Q: What does HISS+SOC give for monoclinic Ag5Lu in C2/m?
A: The density of states within about 0.2 eV of the Fermi level is 0.328 states/eV per atom.

Q: What does DFT-PBEsol give for orthorhombic NiPtFeMn in Pmmm (under biaxial strain of +0.75% in the (001) plane)?
A: The longest distance from Pt to its first shell of neighbours is 2.601 Å and the strain normal to the (001) plane is -0.760 %.

Q: What does PET-MAD-S 1.6+D3(BJ) (machine-learned potential) give for InGa2Al3P6 in R3 (on the lattice of InGa2Al3As6)?
A: The elastic constant C44 is 35.64 GPa, the Poisson's ratio (Hill average) is 0.177, the longitudinal speed of sound in a polycrystal is 5.894 km/s, the transverse speed of sound in a polycrystal is 3.694 km/s and the elastic Debye temperature is 423.5 K.

Task: estimate the DFT-r2SCAN result for monoclinic Al3Co2Fe7 in Cm.
Answer: net magnetic moment 1.63 μB per atom

Task: estimate the HSEsol result for tetragonal InAgTe2 in I-42d (under biaxial strain of -0.5% in the (100) plane).
Answer: calculated smallest direct gap 0.872 eV
As measured, unstrained InAgTe2 (I-42d) has a smallest direct gap of 1.12 eV (300 K, absorption).

Task: estimate the DFT-r2SCAN result for hexagonal Al2MgN in P63/mmc (remark: doubtful).
Answer: formation energy -0.44 eV per atom

Q: What does DFT-r2SCAN give for tetragonal Cu14MnGe in P4/mmm?
A: The formation energy is 0.01 eV per atom.

Q: What does DFT-PBEsol give for Ba2Ca2Cu4BiSb3 in Cm?
A: The mean distance from the Cu site to its first shell of neighbours is 2.844 Å.